We ran PBE0 on LaLuO3 [P-6m2] and found that its mean atomic volume is 20.0 A^3/atom.

We ran SevenNet-l3i5 (machine-learned potential) on MgNaO2Rb [C2/c] and found that its G_VRH is 18.50 GPa, its Young's modulus (Voigt–Reuss–Hill average) is 49.14 GPa, its Hill-averaged Poisson ratio is 0.328, its vL (polycrystal) is 4.676 km s⁻¹, its transverse sound velocity vt of the polycrystalline aggregate is 2.366 km s⁻¹ and its ΘD (elastic) is 309.8 K.

We ran DFT-HSE06 on a neutral Bi antisite on the Tl site (Bi(Tl)) (site 1 of 2) in BiLaSe4Tl2 [P2/m] (32-atom cell, chemical potentials of the pure elements) (remark: doubtful: it includes the strain energy of another functional's geometry) and found that its formation enthalpy is 2.06 eV.

When Pd2InSb [P21/c] is calculated with DFT-PBEsol, the lattice constant a is 7.931 Å, the unit-cell edge length b is 6.239 Å, the c is 6.144 Å, the crystallographic density Dx is 9.820 g cm⁻³, the ⟨dNN⟩ is 2.656 Å and the ∠(a, c) of the conventional cell is 90.11 deg.

When Ta4N3 [Fmmm] is calculated with BEEF-vdW, the density of states within about 0.4 eV of the Fermi energy is 0.328 states/eV per atom.

When La2Sc2HfZrPt4 [C222] is calculated with DFT-r2SCAN, the crystallographic density Dx is 10.23 g cm⁻³, the ⟨dNN⟩ is 2.837 Å, the lattice constant a is 6.475 Å, the unit-cell edge length b is 10.98 Å, the c is 6.477 Å and the mean interatomic distance between hafnium and its 4 nearest neighbouring atoms is 2.677 Å.

We ran BEEF-vdW on BTeZr2 (11-20) [P6_3/mmc] (9.0 Å slab) (remark: doubtful: it includes the strain energy of another functional's geometry) and found that its γ_surf is 1.74 J/m2.

We ran DFT-HSE06 on the (11-20) surface of CoAg3Cu2 [P3m1] (6.8 Å film) (remark: doubtful: it includes the strain energy of another functional's geometry) and found that its γ_surf is 0.97 J/m2.